Calculated properties

CdCl6KRu (P312) by r²SCAN+rVV10 -> average Bader charge of K 0.87 e, average Bader charge of Cd 1.21 e, average Bader charge of Ru 1.24 e, average Bader charge of Cl -0.55 e
CdCl6LaTl (P-31c) by r²SCAN+rVV10 -> average Bader charge of Tl 0.79 e, average Bader charge of La 2.13 e, average Bader charge of Cd 1.23 e, average Bader charge of Cl -0.69 e
Cl6Li5Na (C2/m) by DFT (r2SCAN) -> average Bader charge of Na 0.87 e, average Bader charge of Li 0.92 e, average Bader charge of Cl -0.91 e
C10H5BrO3 (P-1) by r²SCAN+rVV10 -> average Bader charge of C 0.29 e, average Bader charge of H 0.13 e, average Bader charge of O -1.19 e, average Bader charge of Br -0.02 e
PtAu6In (Amm2) by DFT (r2SCAN) -> average Bader charge of Pt -0.32 e, average Bader charge of Au -0.11 e, average Bader charge of In 0.99 e
Ta2PdAl3 (P63/mmc) by DFT (r2SCAN) -> average Bader charge of Ta 0.37 e, average Bader charge of Pd -3.01 e
MgCu2Au (Pmmn) by DFT (r2SCAN) -> average Bader charge of Mg 1.61 e, average Bader charge of Cu -0.20 e, average Bader charge of Au -1.21 e
AgF6PdTl (P42nm) by DFT (r2SCAN) -> average Bader charge of Tl 0.99 e, average Bader charge of Ag 0.90 e, average Bader charge of Pd 1.83 e, average Bader charge of F -0.62 e